First-principles data

LaPt2SnP (P4/nmm, tetragonal), (110) face, 4.5 Å thick film
functional: hybrid DFT (HSE06)
remark: doubtful
density of states within about 0.2 eV of the Fermi level: 0.477 states/eV per atom

Sc2PtPd (Fm-3m), (110) surface, 13.8 Å film
functional: DFT-PBEsol
density of states within about 0.2 eV of the Fermi level: 0.684 states/eV per atom